In the lab, Bi2Te3 (R-3m) shows a hole mass of 0.2 m_e (300 K). According to rev-vdW-DF2, Bi2Te3 in P-3m1, No. 164 has a direction-averaged hole mass m_h (harmonic mean) of 0.212 m₀. According to DFT (PBEsol), delafossite LaCuO2 in R-3m, No. 166 ((10-10) plane strained biaxially by -1.6%) (remark: doubtful) has a direction-averaged hole mass m_h (harmonic mean) of 1.887 m₀. At the TASK level, CBrN in R3m shows a direction-averaged hole mass m_h (harmonic mean) of 2.033 m₀. According to r2SCAN+rVV10, Mo4SSe3Te4 in Cm, No. 8 has a direction-averaged hole mass m_h (harmonic mean) of 1.556 m₀. According to r2SCAN+D4, C6H13ClN2 in Cmc21, No. 36 (remark: doubtful) has a direction-averaged hole mass m_h (harmonic mean) of 7.145 m₀. At the DFT-LDA level, ScInS2 in P63/mmc, No. 194 shows a direction-averaged hole mass m_h (harmonic mean) of 0.283 m₀. At the r2SCAN+rVV10 level, SiH3Cl in Cmc21 (remark: doubtful) shows a direction-averaged hole mass m_h (harmonic mean) of 1.798 m₀. According to DFT (r2SCAN), Cs2NaYbCl6 in Fm-3m (+1.2% biaxial strain in the (001) plane) (remark: doubtful) has a direction-averaged hole mass m_h (harmonic mean) of 1.825 m₀.